Compound & System & Functional & Remark & Ground-state IAO charge of Ga [e] \\
\hline
Al2O3 on Al0.25Ga0.75N(0001) & Ga atom (bonded to 4 N at 1.86 to 2.00 Å; 1.9 Å from the defect's centre; 1.6 Å into the Al0.25Ga0.75N from the interface at the N face (000-1) of Al0.25Ga0.75N) at an N dangling bond (backed by three Ga) (charge -1; 1.0 Å into the Al0.25Ga0.75N from the interface at the N face (000-1) of Al0.25Ga0.75N) in a stack & HSE06 & one small model of the interface; the glass has partly ordered & 0.84 \\